First-principles data

1. K3SbS4 (Cmc21): r²SCAN+rVV10 bulk modulus 19 GPa